Calculated properties

Au5Ca8Pd (#82) / r²SCAN / density of states within about 0.4 eV of the Fermi level: 0.502 states/eV per atom
B26InP27 (#216) / DD-PBE0 / calculated widest gap near the Fermi level: 1.546 eV / calculated gap between filled and empty levels: 1.546 eV
MgIn2O4 (Imma), Ag substituting for Mg, 1 in 4 / HSE / calculated gap between filled and empty levels: 1.396 eV / net spin moment of the cell: 1 μB / largest spin moment on one atom: 0.517 μB
CrPd6Ru2 (#71) / MS-B86bl (remark: doubtful) / density of states within about 0.4 eV of the Fermi level: 1.065 states/eV per atom / spin polarisation near the Fermi level: 11.59 % / largest spin moment on one atom: 2.888 μB
Au3In4Sn2(100) surface (#119), d_slab = 7.0 Å / r²SCAN+SOC (remark: doubtful) / density of states within about 0.2 eV of the Fermi level: 0.478 states/eV per atom
Y2ScN3 (P-3m1), (11-20) surface, 8.4 Å film / HSE / calculated smallest direct gap: 1.039 eV
ScCuSSe (C2/m), (100) surface, 6.2 Å film / PET-OMat-S (machine-learned potential) / surface energy: 0.28 J/m2
Ni2Si3 (#194), Al(Ni) defect, substitution level 1/12 / BLYP / density of states within about 0.4 eV of the Fermi level: 0.283 states/eV per atom
ordered Zr0.5Ti0.5SeS (#10) / rev-vdW-DF2 / volume: 22.0 Å³/atom
CrO4Sn (#119), Cr(i)^0 defect, 30-site supercell / HSE / density of states within about 0.4 eV of the Fermi level: 0.061 states/eV per atom / spin polarisation near the Fermi level: 100 % / net spin moment of the cell: 16 μB / largest spin moment on one atom: 2.479 μB
BeCu2I4(101) surface (#121), d_slab = 5.3 Å / r²SCAN / electron affinity: 2.19 eV
PdPtRhSn (#47) / GGA-PBEsol / density of states within about 0.4 eV of the Fermi level: 0.769 states/eV per atom